Computed values

r2SCAN+D3(BJ) gives monoclinic Mo3S4SeTe [Cm, no. 8] a conduction-band effective mass of 0.64 m_0.
DFT (PBEsol) gives TlAsSe2 [R3m] (remark: doubtful: the gap is so narrow that the bands may be inverted) a conduction-band effective mass of 0.12 m_0.
DFT (r2SCAN) gives monoclinic lithium yttrium lutetium arsenide (Li6YLuAs4) [C2/m, no. 12] (remark: doubtful) a conduction-band effective mass of 0.34 m_0.
DFT (PBEsol) gives RbAgSnCl6 [P312] a conduction-band effective mass of 0.96 m_0.
hybrid DFT (HSE06) predicts that orthorhombic HgMg3STe3 [Amm2, no. 38] has a conduction-band effective mass of 0.16 m_0.
revTPSS gives trigonal Ge2S5Y2 [P-3m1, no. 164] a conduction-band effective mass of 0.31 m_0.
DFT (r2SCAN) gives cubic sodium cesium telluride (NaCsTe) [F-43m, no. 216] a conduction-band effective mass of 0.30 m_0.
DFT (PBEsol) gives orthorhombic calcium mercury fluoride (Ca2HgF6) [Immm, no. 71] a conduction-band effective mass of 0.67 m_0.
LDA (VWN) predicts that tetragonal lithium lutetium sulfide (LiLuS2) [I41/amd, no. 141] has a conduction-band effective mass of 0.34 m_0.
DFT (r2SCAN) gives monoclinic Al3As4Ga2InSb2 [Cm, no. 8] a conduction-band effective mass of 0.09 m_0.
r2SCAN+D3(BJ)-ATM predicts that NaLiCdI4 [P2/m] has a conduction-band effective mass of 0.47 m_0.
DFT (PBEsol) gives MgCdO2 [Pmmn] a conduction-band effective mass of 0.21 m_0.
DFT (PBEsol) gives tetragonal potassium beryllium arsenide (KBe4As3) [P4/mmm, no. 123] a conduction-band effective mass of 0.39 m_0.
TASK gives tetragonal Ca2HSb [P4/nmm, no. 129] a conduction-band effective mass of 0.50 m_0.
TPSS gives orthorhombic lead cadmium selenide (PbCd2Se3) [Imm2, no. 44] a conduction-band effective mass of 0.38 m_0.
MN15-L predicts that trigonal cesium lead iridium hydride (CsPbIrH6) [P3m1, no. 156] has a conduction-band effective mass of 0.96 m_0.
r2SCAN+D3(BJ)-ATM predicts that orthorhombic rubidium lithium iodide (RbLiI2) [Immm, no. 71] has a conduction-band effective mass of 0.35 m_0.
mTASK gives monoclinic Al3As3GaSb [Cm, no. 8] a conduction-band effective mass of 0.28 m_0.
DFT (r2SCAN) gives cubic ILi6O5Sb [F-43m, no. 216] a conduction-band effective mass of 0.51 m_0.
DFT (r2SCAN) predicts that hexagonal rubidium silver scandium sulfide (RbAgSc2S4) [P-6m2, no. 187] has a conduction-band effective mass of 0.91 m_0.
DFT (r2SCAN) predicts that trigonal silver mercury bismuth fluoride (AgHgBiF6) [P3, no. 143] has a conduction-band effective mass of 2.24 m_0.
HISS gives trigonal S3Se3Sn4Zn2 [P3m1, no. 156] a conduction-band effective mass of 0.92 m_0.
PBEsol+D3(BJ) predicts that CdPSeTe2 [C2/m] has a conduction-band effective mass of 0.21 m_0.
DFT (LDA) gives rhombohedral tin lead sulfide (SnPb3S8) [R-3, no. 148] (remark: doubtful: the gap is so narrow that the bands may be inverted) a conduction-band effective mass of 0.65 m_0.
DFT (PBEsol) predicts that orthorhombic Sr2SiO4 (strontium orthosilicate) [Fddd, no. 70] has a conduction-band effective mass of 0.42 m_0.
DFT (LDA) predicts that tetragonal AlBiO2S [P4mm, no. 99] has a conduction-band effective mass of 0.37 m_0.
r2SCAN+rVV10 predicts that triclinic Br5Ca2IK2 [P1, no. 1] has a conduction-band effective mass of 0.37 m_0.
DFT (r2SCAN) predicts that K4SnPbSe2Te2 [Pm] has a conduction-band effective mass of 0.38 m_0.
DFT (PBEsol) gives orthorhombic Br2Cl2GeNa2 [Cmmm, no. 65] a conduction-band effective mass of 0.51 m_0.
DFT (r2SCAN) predicts that rhombohedral cadmium beryllium zinc selenide (CdBe2Zn2Se5) [R3m, no. 160] has a conduction-band effective mass of 0.16 m_0.
r2SCAN+D3(BJ)-ATM predicts that monoclinic YInO3 (yttrium indium oxide) [Cm, no. 8] has a conduction-band effective mass of 0.35 m_0.
optB88-vdW gives monoclinic sodium hafnium zirconium nitride (Na2Hf3ZrN6) [Cm, no. 8] (remark: doubtful) a conduction-band effective mass of 0.74 m_0.